KBSe<sub>3</sub> [Cc, monoclinic] by r²SCAN+rVV10 => distance to the next valence band 0.38 eV
Cu<sub>2</sub>HgSiSe<sub>2</sub>S<sub>2</sub> [Fmm2, orthorhombic] by r2SCAN meta-GGA => distance to the next valence band 0.00 eV
DyErO<sub>2</sub>Te [P2<sub>1</sub>/m, monoclinic] by r2SCAN meta-GGA => distance to the next valence band 0.27 eV
KPb [I41/acd] by r2SCAN meta-GGA => distance to the next valence band 0.25 eV
Rb<sub>2</sub>HoYSe<sub>4</sub> [P2/m, monoclinic] by r²SCAN+rVV10 => distance to the next valence band 0.00 eV
BaSe [Pm-3m, cubic] by r²SCAN+rVV10 => distance to the next valence band 1.46 eV
Tl<sub>3</sub>ErBi<sub>2</sub>Se<sub>6</sub> [C2/m, monoclinic] by r²SCAN+rVV10 => distance to the next valence band 0.77 eV
Tl<sub>2</sub>ScInBr<sub>6</sub> [R-3, rhombohedral] by r²SCAN+rVV10 => distance to the next valence band 0.95 eV
C<sub>4</sub>H<sub>3</sub>BrO<sub>4</sub> [P-1, triclinic] by r²SCAN+rVV10 => distance to the next valence band 0.01 eV
PrBr<sub>2</sub>Cl [P2<sub>1</sub>/m, monoclinic] by r²SCAN+rVV10 => distance to the next valence band 0.06 eV
Y<sub>3</sub>ScS<sub>6</sub> [P2<sub>1</sub>/m, monoclinic] by r2SCAN meta-GGA => distance to the next valence band 0.34 eV
Cu<sub>2</sub>MgSnTe<sub>4</sub> [I-4, tetragonal] by r²SCAN+rVV10 => distance to the next valence band 0.00 eV
K2MgSiO4 [Pca21] by r2SCAN meta-GGA => distance to the next valence band 0.00 eV
NaSr<sub>2</sub>InBr<sub>6</sub> [R3, rhombohedral] by r²SCAN+rVV10 => distance to the next valence band 1.40 eV
CsNiPS<sub>4</sub> [I4/mcm, tetragonal] by r²SCAN+rVV10 => distance to the next valence band 0.10 eV
Na<sub>3</sub>Rh<sub>3</sub>TiS<sub>8</sub> [R-3m, rhombohedral] by r2SCAN meta-GGA => distance to the next valence band 0.16 eV